First-principles data

According to r2SCAN+rVV10, the reaction O(g) → O(surface) on Al(111) slab, initially bare, with O surface coverage of 4.8 atoms per square nanometre (0.83 nm² cell) (remark: this method missed its lab check) has a mean differential reaction energy over the range from zero to this coverage of -7.66 eV. At the r2SCAN+rVV10 level, the reaction Cl(g) → Cl(surface) on Pt(110) slab, initially bare, with Cl surface coverage of 2.3 atoms per square nanometre (0.87 nm² cell) (remark: this method missed its lab check; its electronic state is in doubt; r2SCAN+rVV10's magnetism here may be an artefact) shows a mean differential reaction energy over the range from zero to this coverage of -3.50 eV. At the RPBE//r2SCAN+rVV10 level, the reaction HF(g) → F(surface) + 1/2 H2(g) on Mo(110) precovered with 0.5 ML O in threefold hollow sites (2×1), with 10.7 F/nm² then adsorbed (1.12 nm² cell) (remark: r2SCAN+rVV10 missed its lab check; a rebuilt layer, which a real surface needn't reach) shows a mean differential reaction energy over the range from zero to this coverage of -0.32 eV. According to RPBE//r2SCAN+rVV10, the reaction OH(surface) + HCl(g) → Cl(surface) + H2O(g) on hydroxylated monoclinic HfO2(001), with 7.6 bridging OH per nm², after replacing 1.9 OH per nm² by Cl (1.05 nm² cell) (remark: not checked against measurements) has a mean differential reaction energy over the range from zero to this coverage of -0.18 eV and an average ΔE of reaction over the coverage range from 0.9 per nm² to the present coverage of -0.48 eV. At the RPBE//r2SCAN+rVV10 level, the reaction HBr(g) → Br(surface) + 1/2 H2(g) on Ru(0001) slab, initially bare, with Br surface coverage of 11.9 atoms per square nanometre (0.76 nm² cell) (remark: r2SCAN+rVV10 missed its lab check; a rebuilt layer, which a real surface needn't reach) shows a mean differential reaction energy over the range from zero to this coverage of -0.41 eV. At the RPBE//r2SCAN+rVV10 level, the reaction 1/2 H2(g) → H(surface) on initially bare bixbyite In$_{2}$O$_{3}$(111) surface at hydrogen coverage of 10.1 atoms nm⁻² (1.78 nm² cell) (remark: not checked against measurements; a rebuilt layer, which a real surface needn't reach; electrons probably enter the slab's conduction band, so it's sensitive to the cell and method) shows a mean differential reaction energy over the range from zero to this coverage of -0.28 eV and an average ΔE of reaction over the coverage range from 6.8 per nm² to the present coverage of -0.59 eV. According to r2SCAN+rVV10, the reaction 1/2 H2(g) → H(surface) on 4H-SiC(0001), with one H on each top Si atom, after adsorbing 2.0 H per nm² (0.98 nm² cell) (remark: this method missed its lab check on metals; a rebuilt layer, which a real surface needn't reach; on the hexagonally stacked one of this polytype's two terraces) has a mean differential reaction energy over the range from zero to this coverage of 0.70 eV. According to r2SCAN+rVV10, the reaction OH(surface) + HBr(g) → Br(surface) + H2O(g) on surface-hydroxylated hexagonal La$_{2}$O$_{3}$(0001) with a rearranged, OH-bearing structure, after replacement of 10.0 × 10¹⁴ OH/cm² with Br (1.20 nm² cell) (remark: not checked against measurements; a rebuilt layer, which a real surface needn't reach) has a mean differential reaction energy over the range from zero to this coverage of -0.79 eV and an average ΔE of reaction over the coverage range from 7.5 per nm² to the present coverage of -0.71 eV. According to RPBE//r2SCAN+rVV10, the reaction 1/2 H2(g) → H(surface) on H-covered amorphous InGaZnO$_{4}$ (3.4 H/nm², initially bare) (1.16 nm² cell) (remark: not checked against measurements; a rebuilt layer, which a real surface needn't reach; one patch of a glass that a learned potential made) has a mean differential reaction energy over the range from zero to this coverage of -0.71 eV. At the HSE06//r2SCAN+rVV10 level, the reaction H(surface) + HF(g) → F(surface) + H2(g) on mixed H/F-terminated Si(110), made from the one-H-per-top-Si-atom surface by replacing 4.8 H per nm² with F (1.25 nm² cell) (remark: r2SCAN+rVV10 missed its lab check on metals) shows a mean differential reaction energy over the range from zero to this coverage of -0.80 eV and an average ΔE of reaction over the coverage range from 2.4 per nm² to the present coverage of -0.79 eV. According to r2SCAN+rVV10, the reaction HBr(g) → HBr(surface, split or whole) on initially clean (10$\bar{1}$0) facet of wurtzite-phase ZnO with HBr adsorbed to an areal density of 4.5 × 10¹⁴ cm⁻² (1.34 nm² cell) (remark: not checked against measurements) has a mean differential reaction energy over the range from zero to this coverage of -2.48 eV and an average ΔE of reaction over the coverage range from 3.0 per nm² to the present coverage of -2.34 eV. According to r2SCAN+rVV10, the reaction OH(surface) + 1/2 Cl2(g) → Cl(surface) + 1/2 O2(g) + 1/2 H2(g) on α-quartz SiO$_{2}$(0001) with a geminal silanol density of 9.7 nm⁻², after 0.7 nm⁻² of surface OH was swapped for Cl (1.44 nm² cell) (remark: not checked against measurements) has a mean differential reaction energy over the range from zero to this coverage of 2.01 eV. At the HSE06//r2SCAN+rVV10 level, the reaction HF(g) → HF(surface, split or whole) on HF-modified α-MoO$_{3}$(010) (0.8 molecules/nm² adsorbed on the bare surface) (1.29 nm² cell) (remark: not checked against measurements; the slab may be too thin) shows a mean differential reaction energy over the range from zero to this coverage of -0.06 eV. At the r2SCAN+rVV10 level, the reaction Br(g) → Br(surface) on Cu(110) slab, initially bare, with Br surface coverage of 1.4 atoms per square nanometre (0.72 nm² cell) (remark: this method missed its lab check) shows a mean differential reaction energy over the range from zero to this coverage of -3.52 eV. At the rev-vdW-DF2//r2SCAN+rVV10 level, the reaction HF(g) → HF(surface, split or whole) on initially bare InP(110) surface at HF coverage of 8.2 nm⁻² (1.47 nm² cell) (remark: r2SCAN+rVV10 missed its lab check on metals; a rebuilt layer, which a real surface needn't reach) shows a mean differential reaction energy over the range from zero to this coverage of -0.84 eV and an average ΔE of reaction over the coverage range from 6.1 per nm² to the present coverage of -0.67 eV. At the rev-vdW-DF2//r2SCAN+rVV10 level, the reaction OH(surface) + HF(g) → F(surface) + H2O(g) on hydroxylated rutile SnO2(110), with 4.7 terminal OH and 4.7 bridging OH per nm², after replacing 9.3 OH per nm² by F (1.29 nm² cell) (remark: not checked against measurements; sensitive to the slab's thickness) shows a mean differential reaction energy over the range from zero to this coverage of 0.04 eV and an average ΔE of reaction over the coverage range from 7.0 per nm² to the present coverage of 0.29 eV. At the RPBE//r2SCAN+rVV10 level, the reaction NH2(surface) + HCl(g) → Cl(surface) + NH3(g) on AlN(0001) having three Al–NH$_{2}$ and one Al–NH$_{3}$ per four top-layer Al atoms, with 1.0 Al–NH$_{2}$ per nm² then converted to Al–Cl (1.00 nm² cell) (remark: not checked against measurements; the polar slab has an unscreened field) shows a mean differential reaction energy over the range from zero to this coverage of -1.06 eV. According to RPBE//r2SCAN+rVV10, the reaction HF(g) → F(surface) + 1/2 H2(g) on initially unpassivated TiN(100) with fluorine adsorbed to an areal density of 11.2 atoms/nm² (0.71 nm² cell) (remark: not checked against measurements; the slab may be too thin) has a mean differential reaction energy over the range from zero to this coverage of -1.04 eV. According to RPBE//r2SCAN+rVV10, the reaction 2 N(surface) + 3/2 O2(g) → 3 O(surface) + N2(g) on initially adsorbate-free (10$\bar{1}$0) face of β-Si$_{3}$N$_{4}$ following replacement of nitrogen by oxygen (2 N out and 3 O in per event, 1.5 events/nm²) (1.32 nm² cell) (remark: not checked against measurements; a rebuilt layer, which a real surface needn't reach) has a mean differential reaction energy over the range from zero to this coverage of -12.19 eV. At the RPBE//r2SCAN+rVV10 level, the reaction HBr(g) → Br(surface) + 1/2 H2(g) on initially bare Ir(111), after adsorbing 1.3 Br per nm² (0.76 nm² cell) (remark: r2SCAN+rVV10 missed its lab check) shows a mean differential reaction energy over the range from zero to this coverage of -0.77 eV. At the HSE06//r2SCAN+rVV10 level, the reaction HBr(g) → Br(surface) + 1/2 H2(g) on clean p(2×2)-reconstructed Ge(100) surface with asymmetric (buckled) dimers after uptake of 9.4 Br atoms/nm² (1.28 nm² cell) (remark: r2SCAN+rVV10 missed its lab check on metals; a rebuilt layer, which a real surface needn't reach) shows a mean differential reaction energy over the range from zero to this coverage of -0.79 eV. At the rev-vdW-DF2//r2SCAN+rVV10 level, the reaction OH(surface) + 1/2 Cl2(g) → Cl(surface) + 1/2 O2(g) + 1/2 H2(g) on hydroxylated anatase TiO2(001), with 4.7 terminal OH per nm², after replacing 1.6 OH per nm² by Cl (1.28 nm² cell) (remark: not checked against measurements) shows a mean differential reaction energy over the range from zero to this coverage of 1.52 eV. At the RPBE//r2SCAN+rVV10 level, the reaction Br(g) → Br(surface) on otherwise bare NiSi(010) slab (Pnma, with b the smallest lattice parameter) carrying 0.9 Br adatoms per nm² (1.13 nm² cell) (remark: not checked against measurements; the starting surface has a lower form) shows a mean differential reaction energy over the range from zero to this coverage of -2.81 eV. At the rev-vdW-DF2//r2SCAN+rVV10 level, the reaction H2O(g) → O(surface) + H2(g) on initially bare diamond(100), with symmetric dimers (2×1), after adsorbing 7.9 O per nm² (1.01 nm² cell) (remark: r2SCAN+rVV10 missed its lab check on metals; a rebuilt layer, which a real surface needn't reach; r2SCAN+rVV10's magnetism here may be an artefact) shows a mean differential reaction energy over the range from zero to this coverage of -0.40 eV. According to RPBE//r2SCAN+rVV10, the reaction 1/2 F2(g) → F(surface) on initially unpassivated NiAl(110) with fluorine adsorbed to an areal density of 26.0 atoms/nm² (0.92 nm² cell) (remark: r2SCAN+rVV10 missed its lab check; a rebuilt layer, which a real surface needn't reach) has a mean differential reaction energy over the range from zero to this coverage of -3.87 eV and an average ΔE of reaction over the coverage range from 17.3 per nm² to the present coverage of -3.87 eV. At the HSE06//r2SCAN+rVV10 level, the reaction O(surface) + F2(g) → 2 F(surface) + 1/2 O2(g) on restructured clean β-Ga$_{2}$O$_{3}$(010) after O-to-F exchange of 7.3 O nm⁻² at 2 F per O removed (1.37 nm² cell) (remark: not checked against measurements; a rebuilt layer, which a real surface needn't reach) shows a mean differential reaction energy over the range from zero to this coverage of -4.89 eV. At the r2SCAN+rVV10 level, the reaction Cl(g) → Cl(surface) on Ag(111) slab, initially bare, with Cl surface coverage of 1.2 atoms per square nanometre (0.86 nm² cell) (remark: this method missed its lab check) shows a mean differential reaction energy over the range from zero to this coverage of -3.35 eV. According to (RPA+rSE)@PBEsol//r2SCAN+rVV10, the reaction OH(surface) + HCl(g) → Cl(surface) + H2O(g) on OH-covered bixbyite-type Y$_{2}$O$_{3}$(111) with 3.1 nm⁻² bridge-bonded OH, after one-for-one Cl-for-OH exchange of 3.1 OH nm⁻² (1.94 nm² cell) (remark: not checked against measurements; rSE may overbind here) has a mean differential reaction energy over the range from zero to this coverage of -0.64 eV. According to RPBE//r2SCAN+rVV10, the reaction HCl(g) → HCl(surface, split or whole) on Si$_{0.5}$Ge$_{0.5}$(100)-(2×1), with one H on each dimer atom, after adsorbing 0.8 HCl per nm² (1.23 nm² cell) (remark: r2SCAN+rVV10 missed its lab check on metals; a rebuilt layer, which a real surface needn't reach; one random arrangement of the alloy) has a mean differential reaction energy over the range from zero to this coverage of -0.49 eV.